Q: What does r2SCAN+rVV10 give for YCl₂F in Immm, no. 71?
A: The atomic volume is 24.4 Å³ per atom.

Q: What does r2SCAN+rVV10 give for Cs₄MnAs₂S₈ in P1̄, no. 2?
A: The Pugh's ductility index (B/G) is 2.03, the v_l is 2.89 km/s, the shear wave velocity is 1.57 km/s, the average sound velocity is 1.76 km/s, the Θ_D is 167 K and the κ_L,min is 0.34 W/m·K.

Task: estimate the DFT (r2SCAN) result for CoRh₂Ge₄ in C2/m, no. 12.
Answer: NN Co–Ge separation 2.34 Å and NN Rh–Ge separation 2.40 Å

Task: estimate the DFT (r2SCAN) result for ordered La₃In₀.₇₅Al₀.₂₅ in P4/mmm, no. 123.
Answer: La 5d partial density of states at the Fermi level per eV per La atom 1.30, La 4f partial density of states at the Fermi level per eV per La atom 0.14, In 5s partial density of states at the Fermi level per eV per In atom 0.009, In 5p partial density of states at the Fermi level per eV per In atom 0.66 and Al 3p partial density of states at the Fermi level per eV per Al atom 0.70

Q: What does r2SCAN with spin–orbit coupling give for Na3Ca(CO3)(PO4) in P21/m?
A: The spin splitting of the valence band is 0.00 meV, the coefficient α of the SOC-induced valence-band spin splitting is 0.00 eV Å, the conduction-electron spin splitting is 0.00 meV and the spin-splitting strength α in the conduction band is 0.00 eV Å.

Task: estimate the r2SCAN+U+rVV10 result for Yb₂Cu₃(TeO₃)₄Cl₄ in P1̄, no. 2.
Answer: atomic volume 15.5 Å³ per atom

Q: What does DFT (r2SCAN) give for Mg₆Rh₅Cu in Immm, no. 71?
A: The electron occupation of the 4d subshell per rhodium atom is 8.9, the band center ε_4d − E_F of occupied Rh states is -1.78 eV, the electron occupation of the 3d subshell per copper atom is 9.8 and the band center ε_3d − E_F of occupied Cu states is -2.81 eV.

Q: What does r2SCAN+rVV10 shifted to the HSE06 gap give for Ba₂MgBi₂ in Ibam, no. 72?
A: The n_a(589 nm) is 4.09, the b-axis refractive index at 589 nm is 4.19 and the index of refraction along c at a wavelength of 589 nm is 3.82.

Task: estimate the r2SCAN with spin–orbit coupling result for SrCrRuP₂ in I4̄m2, no. 119.
Answer: magnetocrystalline anisotropy coefficient 0.91 MJ/m³ and anisotropy energy E_ani 0.53 meV per magnetic atom

Q: What does DFT (r2SCAN) give for Au₃Sn in I4/mmm, no. 139 (remark: elastically unstable)?
A: The ρ_calc is 15.5 g/cm³.

Q: What does DFT (r2SCAN) give for Zr₂TiIn in P4/mmm, no. 123?
A: The NN Zr–In separation is 3.08 Å and the NN Zr–Ti separation is 3.08 Å.

Q: What does r2SCAN+rVV10 shifted to the HSE06 gap give for C₈H₁₂CuN₄O₆V₂ in P2₁/c, no. 14?
A: The absorption threshold for vertical transitions at α = 1 μm⁻¹ is 3.97 eV, the calculated E_onset − E_g is 0.85 eV, the absorption threshold for vertical transitions at α = 10 μm⁻¹ is 4.49 eV, the coefficient of direct absorption for 589 nm light is 0.00 per μm and the η_max of an ideal 0.5 μm thick solar cell (direct transitions only) is 0.8 %.

Task: estimate the DFT (r2SCAN) result for Zr₂Al₃C₄ in P6₃/mmc, no. 194.
Answer: plasma energy ħω_p 3.79 eV, rms electron group velocity at E_F 7.96 ×10⁵ m/s, ρλ 27.2 ×10⁻¹⁶ Ω m², smallest principal plasma frequency 0.67 eV, Drude plasma energy (maximum over directions) 4.62 eV and ρ_0λ along the best axis 18.4 ×10⁻¹⁶ Ω m²

Task: estimate the DFT (r2SCAN) result for CaAg(SeO₄)₂ in C2/m, no. 12.
Answer: average QTAIM atomic volume of Ag 15.5 Å³, average QTAIM atomic volume of Ca 12.3 Å³, average QTAIM atomic volume of Se 8.5 Å³ and average QTAIM atomic volume of O 16.3 Å³

Task: estimate the r2SCAN+rVV10 result for Tl2Bi2NpS6 in C2/m.
Answer: NN Np–S separation 2.70 Å, NN Bi–S separation 2.81 Å and NN Tl–S separation 3.16 Å

Task: estimate the r2SCAN shifted to the HSE06 gap result for BaAg₂CuF₆ in P2₁/c, no. 14.
Answer: refractive index at 589 nm in a direction 58° from the a axis 1.60, b-axis refractive index at 589 nm 1.64 and n (λ = 589 nm, E at 30° to c) 1.65

Q: What does hybrid DFT (HSE06) give for Ba₄In₂O₇ in Cmcm, no. 63?
A: The calculated smallest direct band-gap energy E_g,dir is 2.96 eV and the calculated E_g (with SOC) is 2.90 eV.

Task: estimate the DFT (r2SCAN) result for L21 Au₂HfIn.
Answer: absorption cross section per unit volume of a small sphere in water from 400 to 700 nm 16 μm²/μm³ and absorption cross section per unit volume of a small sphere in water from 700 to 1350 nm 4.2 μm²/μm³

Q: What does r2SCAN+rVV10 give for CaMgSnAs₂ in Cmc2₁, no. 36?
A: The NN Mg–As separation is 2.59 Å, the NN Sn–As separation is 2.78 Å and the NN Ca–As separation is 2.98 Å.

Task: estimate the r2SCAN+rVV10 result for Eu₄Bi₃ in I4̄3d, no. 220.
Answer: band center ε_6p − E_F of occupied Bi states -1.65 eV

Task: estimate the r2SCAN+rVV10 result for C₃₄H₂₂N₄O₈ in P1̄, no. 2.
Answer: electron occupation of the 2p subshell per carbon atom 2.6, occupied C 2p band center relative to the valence band maximum -5.15 eV, electron occupation of the 1s subshell per hydrogen atom 0.6, occupied H 1s band center relative to the valence band maximum -6.25 eV, electron occupation of the 2p subshell per oxygen atom 4.7 and occupied O 2p band center relative to the valence band maximum -3.27 eV

Task: estimate the DFT (r2SCAN) result for Ba₄Sr₃Ca₂ in C2/m, no. 12.
Answer: ΔH_f 0.01 eV per atom

Task: estimate the DFT (r2SCAN) result for CaZr₂IrO₈ in Cmmm, no. 65.
Answer: magnetization M 0.00 μB per atom

Q: What does DFT (r2SCAN) give for La₅AuAl₁₉ in I4mm, no. 107?
A: The interband imaginary permittivity ε″ at 0.5 eV is 83, the interband imaginary permittivity ε″ at 0.75 eV is 56, the interband imaginary permittivity ε″ at 1 eV is 49, the interband imaginary permittivity ε″ at 1.25 eV is 37, the interband imaginary permittivity ε″ at 1.5 eV is 29 and the interband imaginary permittivity ε″ at 2 eV is 26.

Q: What does DFT (r2SCAN) give for CeCu2In in Fm-3m?
A: The electron occupation of the 5d subshell per cerium atom is 2.8, the band center ε_5d − E_F of occupied Ce states is -2.24 eV, the electron occupation of the 4f subshell per cerium atom is 1.1, the band center ε_4f − E_F of occupied Ce states is -0.33 eV, the electron occupation of the 3d subshell per copper atom is 9.7 and the band center ε_3d − E_F of occupied Cu states is -2.89 eV.

Q: What does r2SCAN+rVV10 give for C₁₈H₁₅NO₆ in P1̄, no. 2?
A: The average electron effective mass is 6.40 m0.

Task: estimate the DFT (r2SCAN) result for V₆CoNi in Pm3̄, no. 200.
Answer: V 3d partial density of states at the Fermi level per eV per V atom 0.94, Co 3d partial density of states at the Fermi level per eV per Co atom 0.70 and Ni 3d partial density of states at the Fermi level per eV per Ni atom 1.03

Task: estimate the hybrid DFT (HSE06) result for K₂Sr₃Si₃O₁₀ in C2/c, no. 15.
Answer: calculated smallest direct band-gap energy E_g,dir 6.33 eV and calculated E_g (with SOC) 6.33 eV

Task: estimate the hybrid DFT (HSE06) result for LaInGeS₄ in P2₁, no. 4.
Answer: calculated smallest direct band-gap energy E_g,dir 2.36 eV and calculated E_g (with SOC) 2.16 eV

Task: estimate the r2SCAN shifted to the HSE06 gap with spin–orbit coupling result for NaPb₂AcSe₄ in I4/mmm, no. 139.
Answer: calculated E_onset − E_g 0.10 eV, absorption threshold for vertical transitions at α = 10 μm⁻¹ 1.56 eV, coefficient of direct absorption for 589 nm light 25 per μm and η_max of an ideal 0.5 μm thick solar cell (direct transitions only) 13.4 %

Task: estimate the r2SCAN+U result for Sr₂YCoO₆ in I4/mmm, no. 139.
Answer: largest spin magnetic moment in an atom-centered sphere 1.67 Bohr magnetons

Task: estimate the r2SCAN+rVV10 result for Rb4TlBr5 in I4/m.
Answer: Pugh's ductility index (B/G) 2.33, v_l 2.58 km/s, shear wave velocity 1.35 km/s, average sound velocity 1.51 km/s, Θ_D 132 K and κ_L,min 0.25 W/m·K